Simulation summary

non-polar orthorhombic HfO2 (space group Pbcn) doped with 6.25 cat.% Eu and charge-balanced by oxygen vacancies on 1.56% of oxygen sites, zero external stress, random alloy modelled by one Hf30Eu2O63 SQS
functional: HSE06 on r2SCAN+rVV10 geometries
remark: not checked against measurements; 4f levels left out
ΔE_HOMO relative to the polar Pca2_1 phase, aligned at the anions: -0.27 eV
CBO with respect to the polar Pca21 phase, aligned at the anions: -0.21 eV

hafnium(IV) silicate (HfSiO4) (I41/amd, No. 141), vacancy–titanium defect pair (V_{O}–Ti_{Hf}), charge +1, spin 1/2, about Cs symmetry, nucleus: Ti with 7 O at 2.02 to 2.50 Å, part of the defect and with the most spin
functional: DD-PBE0 on HSE06 geometries
remark: not checked against measurements
e²qQ/h of ⁴⁷Ti: -36.5 MHz

HfO2 (Pca21), Ta on Hf's site next to Y on Hf's site, in its lowest form at each charge
functional: DD-r2SCAN
remark: not checked against measurements
relaxation volume (charge state +1, electron reservoir at the VBM): 4.2 Å3
relaxation volume in charge state +1 with the Fermi level at the conduction band minimum: 6.0 Å3

monoclinic ZrO2 (P21/c), Hf on Zr's site next to interstitial O, charge -1, spin 1/2, about C1 symmetry, nucleus: Zr with 8 O at 2.06 to 2.37 Å, 2.35 Å from the atom with the most spin
functional: r2SCAN on HSE06 geometries
remark: this charge is never the stable one; the isotropic part is numerically unsure by about 3 MHz; the isotropic part lacks core polarization; in a test radical the isotropic part was over 25% off the all-electron value
⁹¹Zr isotropic hyperfine coupling constant: 4.63 MHz

amorphous gallium zinc oxide with an atomic Ga:Zn ratio of 2:1, O atom (of a hydroxyl; neighbours Ga at 1.91 Å (which has 5 O), Zn at 1.93 Å (4 O); H at 0.984 Å; 0.98 Å from the defect) at interstitial H (charge +1; as a hydroxyl; nearest metals Ga at 2.4 Å, Ga at 2.5 Å, Zn at 2.5 Å, Ga at 2.6 Å and Ga at 3.4 Å), broadening = 1 eV, energy calibrated to expt. ZnO peak
functional: r2SCAN with half a core hole
remark: not checked against measurements; a learned potential made the glass; includes a lasting rearrangement of the glass
O K-edge absorption cross section at the 1st of 4 peaks: 1.12 Mb
O K-edge XAS intensity at the top of peak 2 of 4 (as a cross section): 1.10 Mb
maximum cross-section of the 3rd of 4 peaks in the O K-edge absorption spectrum: 1.13 Mb
σ_peak (O K-edge, peak 4 of 4): 0.59 Mb

Al0.25Ga0.75N(0001)–Al2O3 interface structure, O atom (bonded to 4 Al at 1.89 to 2.03 Å; 2.3 Å from the defect's centre; 3.1 Å into the amorphous Al2O3 from the interface at the N face (000-1) of Al0.25Ga0.75N) at an O vacancy (charge +2; 1.7 Å into the amorphous Al2O3 from the interface at the N face (000-1) of Al0.25Ga0.75N) in a stack
functional: r2SCAN ΔSCF on HSE06 geometries
remark: atoms' shifts narrowly missed their lab check; one small model of the interface; the glass has partly ordered; includes a wider rearrangement of the stack
O 1s core-electron binding energy shift (ΔCEBE), zeroed at the interior average of the amorphous Al2O3 film without the defect: 2.42 eV

fluorinated bixbyite Y2O3(111) at a bridging F coverage of 3.1 nm⁻², surface O atom (bonded to H and 3 Y; 0.5 Å below the adsorbate-free surface's top heavy atom) beside reacted HCOOH (split into CHO2 (on Y) and H (on O)), adsorbate coverage of 0.52 per nm²
functional: r2SCAN+rVV10
remark: other products may be lower
d(O–H): 0.96 Å
minimum bond distance r_min(O–Y): 2.34 Å
longest O–Y bond length: 2.45 Å

In2O3 with an amorphous structure, O atom (bonded to 4 In at 2.15 to 2.42 Å), pristine structure from quench run 6
functional: HSE06 on r2SCAN geometries
remark: such values missed their lab check; a learned potential made the glass
¹⁷O quadrupolar coupling constant C_Q: 4.44 MHz